Task: estimate the r²SCAN with HSE06 band edges result for Mn_Zr in m-zirconium oxide (remark: such peaks were too low in GaN; this method missed its lab check on levels).
Answer: vertical emission energy for radiative electron capture by the 0 state 1.65 eV

Q: What does r²SCAN give for molybdenum diffusing by the vacancy mechanism in titanium disilicide [Fddd, #70] (Ti-site substitutional–vacancy pair, vacancy also on the Ti site, a shortest and c longest axis)?
A: The Bader charge of Mo in the lowest-energy configuration is 0.20 e, the μ(Mo) in the lowest-energy state is 0.0 Bohr magnetons, the relaxation volume in the lowest-energy state is -6.0 Å³, the closest Mo-Si contact in the lowest-energy structure is 2.52 Å and the closest Mo-Ti contact in the lowest-energy structure is 3.17 Å.